{"formula": "non-defective Si–O bond near the interface of amorphous SiO₂ on the β-Ga₂O₃(2̄01) surface", "case": "1.7 Å into the amorphous SiO2 from interface 1, total charge 0, reaction: Si-O + a free H atom → Si• + H-O", "xc": "r2SCAN", "remark": "one path at one site in one model; the bonds that change differ from those named; an end point may not be fully relaxed; a higher saddle may be missing; more than one step, with one saddle converged; not checked against measurements", "ETS − E(neutral site) − E(free H atom) [eV]": 0.88}